Compound; Theory; Remark; Thermochemical threshold energy at 0 K [eV]
the gas-phase dissociative ionization e⁻ + Te(vinyl)2 → Te(vinyl) + C2H3⁺ + 2 e⁻; B2GP-PLYP-D3(BJ)//ωB97X-D3(BJ); not checked against measurements; 11.20
dissociative electron attachment to gas-phase CoOBr₂ yielding CoOBr⁻ + Br; PBE0-D3(BJ)//ωB97X-D3(BJ); not checked against measurements; -1.40
the gas-phase dissociative electron attachment e⁻ + LaCl2I → LaClI⁻ + Cl; CCSD(T)//ωB97X-D3(BJ); not checked against measurements; 3.72
gas-phase ion-pair formation e⁻ + SiMe(OH) → SiMe⁺ + OH⁻ + e⁻; ωB97M-V//ωB97X-D3(BJ); not checked against measurements; 10.38
dissociative ionization of gaseous RuO₃ into RuO₂ + O⁺ + 2 e⁻ by electron impact; r2SCAN-D4//ωB97X-D3(BJ); not checked against measurements; 18.72
dissociative electron attachment to gas-phase InHF₂ yielding InHF⁻ + F; B2GP-PLYP-D3(BJ)//ωB97X-D3(BJ); not checked against measurements; 2.75
fragmentation of gaseous GeH₂(NH₂)₂ into GeH₂(NH₂) and NH₂⁻ upon electron capture; B2GP-PLYP-D3(BJ)//ωB97X-D3(BJ); not checked against measurements; 2.94
reaction Si₅H₁₂(g) + e⁻ → Si(SiH₃)₃⁺(g) + SiH₃(g) + 2e⁻; B2GP-PLYP-D3(BJ)//ωB97X-D3(BJ); not checked against measurements; 10.28
fragmentation of a free CrI molecule into Cr⁺ + I⁻ by inelastic electron scattering; r2SCAN-D4//ωB97X-D3(BJ); not checked against measurements; 6.96
gas-phase dissociative electron attachment e⁻ + ZnMe(O2CH) → ZnMe⁻ + O2CH; B2GP-PLYP-D3(BJ)//ωB97X-D3(BJ); not checked against measurements; 3.99
dissociative electron attachment to gas-phase AlOF yielding F⁻ and AlO; r2SCAN-D4//ωB97X-D3(BJ); not checked against measurements; 2.51
gas-phase electron-impact dissociative ionization e + TaCl₂Br₂ → TaClBr₂⁺ + Cl + 2e; ωB97M-V//ωB97X-D3(BJ); not checked against measurements; 11.85